Calculated properties

compound  method  remark  result
fcc Cu (100)/trigonal CaMg2Sb2 (0001), fit 3  r2SCAN+rVV10  -  closest atomic contact across the interface 2.46 angstrom; interfacial dipole shift 1.33 eV
monolayer WSTe stacked on monolayer MoSi2N4  r2SCAN+rVV10 with HSE06 band edges  this method failed a lab check: barrier for holes  valence band lineup (MoSi2N4 measured from WSTe) -1.41 eV
rhombohedral MgPSe3 (0001) deposited on monoclinic Ga2O3 (100)  r2SCAN+rVV10 with HSE06 band edges  -  valence band lineup (MgPSe3 measured from Ga2O3) 1.14 eV; conduction band lineup (MgPSe3 measured from Ga2O3) -0.0254 eV
rhombohedral La4Ti3O12 (10-14)/zinc-blende BeTe (100)  r2SCAN+rVV10  -  separation work 1.50 J/m^2; closest atomic contact across the interface 1.52 angstrom; interfacial dipole shift -2.68 eV
P6/mmm ThNi2(0001) on P42/nmc HfO2(101)  r2SCAN+rVV10 with HSE06 band edges  this method failed a lab check: a barrier's change between two metals on one substrate  φ_Bn 2.46 eV; φ_Bp 3.84 eV
CdZnO (12.5% Cd)/ZnO heterostructure, coherently strained to (0001)-oriented Cd0.125Zn0.875O  HSE06 + spin-orbit coupling  -  conduction band lineup (ZnO measured from Cd0.125Zn0.875O) 0.261 eV; theoretical energy gap of Cd0.125Zn0.875O 2.14 eV; theoretical energy gap of ZnO 2.48 eV
rhombohedral RbTbS2 (10-14)/tetragonal Si3Ge (210) [diamond structure (310)]  r2SCAN+rVV10  -  separation work 0.821 J/m^2; closest atomic contact across the interface 2.21 angstrom; interfacial dipole shift -1.22 eV
C2/m AlNbO4(001) on P63/mmc WSe2(0001)  r2SCAN+rVV10 with HSE06 band edges  -  valence band lineup (AlNbO4 measured from WSe2) -3.00 eV; conduction band lineup (AlNbO4 measured from WSe2) 0.705 eV
VTe2/1L-MoSe2 contact  r2SCAN+rVV10  -  rigid work of separation 0.286 J/m^2; interlayer distance 3.67 angstrom; work function Φ of the contact 4.84 eV; vacuum level shift on adding the 2D layer 0.0199 eV
C2/c SrGeO3(11-1) on C2/c SrSiO3(100), fit 4  r2SCAN+rVV10  -  separation work 1.09 J/m^2; closest atomic contact across the interface 2.34 angstrom; interfacial dipole shift 0.407 eV
tetragonal CuInS2 (103) deposited on tetragonal CuGaS2 (103)  r2SCAN+rVV10 with HSE06 band edges  -  valence band lineup (CuInS2 measured from CuGaS2) 0.0692 eV; conduction band lineup (CuInS2 measured from CuGaS2) -0.926 eV
I4/mmm In(110) on Fm-3m TiN(100)  r2SCAN+rVV10  -  separation work 0.929 J/m^2; closest atomic contact across the interface 2.63 angstrom; work function of In minus that of TiN 1.24 eV